DFT results

compound, symmetry, case, theory, remark, result
Li4Sr4Bi3Sb, I4mm, [100] axis strained uniaxially by -0.75%, PBEsol, doubtful, CBM effective mass 0.14 mₑ
Ag2Sb2MnSe6, C2/m, -, PBEsol, -, magnetic moment per atom 0.31 μB/atom
Ta3Ir4Co, P4/mmm, -, PBEsol, -, electronic DOS in a window of about ±0.2 eV centered on the Fermi energy 0.925 states/eV per atom; electron spin polarization in an energy window around E_F -11.10 %; largest single-site spin moment (m_max) 1.795 μB
TiPt2Al, P4/mmm, -, rev-vdW-DF2, -, computed band gap 0.00 eV
Hf2Zr2S5Se3, Pm, -, r2SCANh, -, computed band gap 1.29 eV
In3GaTe3Se, Cm, "+1.5% uniaxial strain along [010], other dimensions held", PBEsol, -, electronic DOS in a window of about ±0.2 eV centered on the Fermi energy 0.418 states/eV per atom; strain energy 1.221 meV/atom; uniaxial normal stress (compression negative) 1.031 GPa
Ru2MoAl7Co, Cm, -, PBEsol, -, volume per atom 13.9 A^3/atom
MgRh2S4, Fd-3m, cell parameters taken from MnRh2S4, MS2, -, computed E_g (direct) 1.520 eV